We ran HSE06 on an O vacancy with added H near the interface of amorphous HfO2 on amorphous Al2O3 (5.0 Å into the amorphous Al2O3 from interface 1) (remark: one site in one model; a metastable level; the glass itself may hold the carrier; this method missed its lab check) and found that its transition level above valence band of amorphous HfO2 (+1/0) is 4.80 eV.
When oxygen vacancy near the a-HfO₂/a-SiO₂ interface (z = 5.5 Å into amorphous SiO₂, with z = 0 at interface 1) is calculated with r2SCAN (remark: one site in one model; the same calculation in HSE06 missed its lab check), the transition level above valence band of amorphous HfO2 (+2/0) is 0.62 eV.